First-principles data

Compound	Space group	System	Functional	Remark	Result
beta-Si3N4	P63/m	Ge-vacancy pair (GeSi–VN), N site with 3 Si ligands, mean bond length 1.74 Å, net spin moment 1 μB when the charge is -2 and 0 μB when it is -3, metastable geometry at charge -3	DFT-HSE06	such values missed their lab check	emission width at 0 K (hole capture at charge -3) 0.56 eV
diamond cubic Si	Fd-3m	B on Si's site next to interstitial Mn, charge +1, C3v symmetry	HSE06 at r²SCAN's lattice	-	mean distance from B to 4 Si neighbours (for the defect's B, 64-site cell, one k-point) 2.159 Å
free-standing rock-salt (Fm-3m) MgO(100) slab with 8 cation layers	-	(2×2) cell, 4 HF(ads)/35 Å² on each side	r²SCAN on r²SCAN+rVV10 geometries	not checked against measurements; it may have no barrier to the lower form; only metastable	surface energy (mean of both faces, relative to the crystal and free HF at 0 K) -1.5 J/m²; energy relative to the bulk rock salt (Fm-3m) phase and free HF at 0 K -203.8 meV per cation; energy change from the bare film (per HF taken up, negative if favorable) -1.415 eV
bare Ru(0001) vs. a-SiO2 (4.1 OH/nm²)	-	initial uptake of RuO4 after the inhibitor 1,2,4-triazole (100 Pa; a layer with a one-molecule gap in each cell wherever it stays), precursor pressure at the surface 10 Pa	transition-state theory on r²SCAN+rVV10 (no better than guessing on published processes)	this method missed its lab check on sticking probabilities; first steps on ideal surfaces, not a film's selectivity; one patch of a glass that a learned potential made; the limits are for a further step that takes 1 s or no time; the slab has a lower form; this approach missed its lab check on selectivity; uptake on Ru(0001) may be too high	lower limit of log10 of the uptake rate on Ru(0001) over that on SiO2 (150 °C) 11.3; lower limit of log10 of the uptake rate on Ru(0001) over that on SiO2 (250 °C) 10.0; lower limit of log10 of the uptake rate on Ru(0001) over that on SiO2 (350 °C) 9.1; upper limit of log10 of the uptake rate on Ru(0001) over that on SiO2 (150 °C) 23.4; upper limit of log10 of the uptake rate on Ru(0001) over that on SiO2 (250 °C) 22.0; upper limit of log10 of the uptake rate on Ru(0001) over that on SiO2 (350 °C) 21.1
coincidence interface of Al3Sc(111) with Ru(0001)	-	domain matching at 3:13 surface unit cells, 16.1° twist, Ru carrying strains of 2.7% and 2.7%	DFT-PBEsol	not checked against measurements; an idealized interface	work of cleaving inside the Al3Sc, leaving its interfacial layer attached 2.67 J/m²
gas-phase reaction Al(CH3O)Cl2 → Al(HCHO)Cl2 + H	-	-	rev-vdW-DF2//PBE0-D3(BJ)	not checked against measurements	reaction enthalpy at 298 K 393.8 kJ/mol
indium gallium oxide (amorphous, 3 In per 1 Ga)	-	O atom (bonded to 1 In and 2 Ga at 1.86 to 2.25 Å), undefected host, quenched structure no. 1	DFT-r2SCAN	such values missed their lab check; a learned potential made the glass	quadrupole coupling C_Q of ¹⁷O -3.92 MHz; field-gradient asymmetry η 0.44
clean C54-TiSi2(001) slab	-	O atom (bonded to Mo, and to Ti of the surface) of intact adsorbed MoO2Cl2, θ = 0.64 nm⁻²	PBEsol ΔSCF on r²SCAN+rVV10 geometries	its lab check passed, but had no case like this; the thin slab distorts; the surface is metastable, as it has a lower form; partly dissociated, with a bond stretched by over 18%; at best metastable, as a reacted form is lower	core-level O 1s binding energy (from the Fermi level, calibrated to one measured line) 530.01 eV